Simulation summary

| Crystal | Space group | Theory | ΔE_f [eV per atom] |
|---|---|---|---|
| thallium lanthanum telluride (TlLaTe2) | R-3m | r2SCAN+rVV10 | -1.32 |
| RuInAs2 | Pmn21 | r2SCAN+rVV10 | -0.17 |
| Y2Te2S | Pmmn | r2SCAN+rVV10 | -1.91 |
| Y2IrAuBi2 | P-4m2 | r2SCAN+D4 | -0.85 |